SrCu(TeO3)2 (space group C2/c, monoclinic) by DFT-r2SCAN => elastic constant (C46) 8.1 GPa
MnCoB2 (space group Amm2, orthorhombic) by DFT-r2SCAN => elastic constant (C44) 168 GPa, elastic constant (C55) 178 GPa, elastic constant (C66) 175 GPa
Sc3Te2 (space group Pnma, orthorhombic) by DFT-r2SCAN => elastic constant (C44) 58.6 GPa, elastic constant (C55) 37.5 GPa, elastic constant (C66) 53.8 GPa
Ba2Sr2Sb3 (space group C2/m) by r2SCAN+rVV10 => elastic constant (C44) 18.5 GPa, elastic constant (C55) 11.7 GPa, elastic constant (C66) 18.1 GPa, elastic constant (C15) -2.2 GPa, elastic constant (C25) 1.3 GPa, elastic constant (C35) -0.4 GPa
Cr(NH3)2HP2O7·3H2O (space group P-1, triclinic) by r2SCAN+U+rVV10 => elastic constant (C44) 17.3 GPa, elastic constant (C55) 10.9 GPa, elastic constant (C66) 17.6 GPa, elastic constant (C14) 1.4 GPa, elastic constant (C15) -1.0 GPa, elastic constant (C16) 13.8 GPa
double perovskite Sr2NiTeO6 (space group C2/m) by r2SCAN+U => elastic constant (C11) 256 GPa, elastic constant (C12) 83.5 GPa, elastic constant (C13) 95.2 GPa, elastic constant (C22) 252 GPa, elastic constant (C23) 85.1 GPa, elastic constant (C33) 253 GPa
HfPtZn (space group Cmcm, orthorhombic) by DFT-r2SCAN => elastic constant (C11) 260 GPa, elastic constant (C12) 147 GPa, elastic constant (C13) 111 GPa, elastic constant (C22) 216 GPa, elastic constant (C23) 147 GPa, elastic constant (C33) 265 GPa
Sc2FeGeSi (space group C2/m) by DFT-r2SCAN => elastic constant (C44) 69.1 GPa, elastic constant (C55) 69.5 GPa, elastic constant (C66) 86.0 GPa, elastic constant (C15) -3.9 GPa, elastic constant (C25) 1.4 GPa, elastic constant (C35) 9.0 GPa
Zn2PtO4 (space group Imma, orthorhombic) by DFT-r2SCAN => elastic constant (C11) 229 GPa, elastic constant (C12) 111 GPa, elastic constant (C13) 134 GPa, elastic constant (C22) 331 GPa, elastic constant (C23) 142 GPa, elastic constant (C33) 219 GPa
MoRuP2 (space group P63/mmc, hexagonal) by DFT-r2SCAN => elastic constant (C11) 301 GPa, elastic constant (C12) 183 GPa, elastic constant (C13) 162 GPa, elastic constant (C33) 467 GPa, elastic constant (C44) 154 GPa
MgGaAlTe3Se (space group P1) by r2SCAN+rVV10 => elastic constant (C44) 27.7 GPa, elastic constant (C55) 27.7 GPa, elastic constant (C66) 22.8 GPa, elastic constant (C14) 1.1 GPa, elastic constant (C15) -3.7 GPa, elastic constant (C16) 3.1 GPa
PdTiTe4 (space group P2/m, monoclinic) by r2SCAN+rVV10 => elastic constant (C44) 18.5 GPa, elastic constant (C55) 13.5 GPa, elastic constant (C66) 11.5 GPa, elastic constant (C15) 0.1 GPa, elastic constant (C25) -5.5 GPa, elastic constant (C35) 12.0 GPa
A15 Mo3Pt (space group Pm-3n, cubic) by DFT-r2SCAN => elastic constant (C11) 513 GPa, elastic constant (C12) 168 GPa, elastic constant (C44) 51.7 GPa
K4MnRu4(CO3)8·8H2O (space group P-1, triclinic) by r2SCAN+U+rVV10 => elastic constant (C44) 25.7 GPa, elastic constant (C55) 10.9 GPa, elastic constant (C66) 10.5 GPa, elastic constant (C14) 0.0 GPa, elastic constant (C15) 0.4 GPa, elastic constant (C16) 6.5 GPa
ScCo2RuC (space group P4/mmm, tetragonal) by DFT-r2SCAN => elastic constant (C11) 346 GPa, elastic constant (C12) 135 GPa, elastic constant (C13) 103 GPa, elastic constant (C33) 468 GPa, elastic constant (C44) 102 GPa, elastic constant (C66) 88.2 GPa
LaAu2Al4Ge (space group P4/nmm, tetragonal) by DFT-r2SCAN => elastic constant (C11) 162 GPa, elastic constant (C12) 76.9 GPa, elastic constant (C13) 76.0 GPa, elastic constant (C33) 167 GPa, elastic constant (C44) 65.8 GPa, elastic constant (C66) 71.9 GPa
La2Rh2Bi (space group P4/mbm, tetragonal) by DFT-r2SCAN => elastic constant (C11) 110 GPa, elastic constant (C12) 87.9 GPa, elastic constant (C13) 69.9 GPa, elastic constant (C33) 119 GPa, elastic constant (C44) 26.0 GPa, elastic constant (C66) 30.6 GPa
C7H13ClN2O (space group P-1, triclinic) by r2SCAN+rVV10 => elastic constant (C11) 18.8 GPa, elastic constant (C12) 3.7 GPa, elastic constant (C13) 11.7 GPa, elastic constant (C22) 32.3 GPa, elastic constant (C23) 6.3 GPa, elastic constant (C33) 41.7 GPa
Na2ZrGe2O7 (space group P-1) by DFT-r2SCAN => elastic constant (C44) 35.1 GPa, elastic constant (C55) 35.9 GPa, elastic constant (C66) 47.5 GPa, elastic constant (C14) -11.0 GPa, elastic constant (C15) -1.5 GPa, elastic constant (C16) -5.9 GPa
Mg6ZnGa2 (space group C2/m) by DFT-r2SCAN => elastic constant (C46) -0.3 GPa
Sr2MgRh3Zn4 (space group P-4m2, tetragonal) by DFT-r2SCAN => elastic constant (C11) 108 GPa, elastic constant (C12) 48.1 GPa, elastic constant (C13) 72.7 GPa, elastic constant (C33) 112 GPa, elastic constant (C44) 31.8 GPa, elastic constant (C66) 27.4 GPa
AgMnTaS4 (space group Imma, orthorhombic) by DFT-r2SCAN => elastic constant (C11) 121 GPa, elastic constant (C12) 44.0 GPa, elastic constant (C13) 49.7 GPa, elastic constant (C22) 94.6 GPa, elastic constant (C23) 65.6 GPa, elastic constant (C33) 86.8 GPa
SrSn2Cl6·5H2O (space group C2/c, monoclinic) by r2SCAN+rVV10 => elastic constant (C46) -0.8 GPa
ZnVO3F (space group P21/m, monoclinic) by DFT-r2SCAN => elastic constant (C11) 169 GPa, elastic constant (C12) 88.0 GPa, elastic constant (C13) 81.0 GPa, elastic constant (C22) 256 GPa, elastic constant (C23) 133 GPa, elastic constant (C33) 204 GPa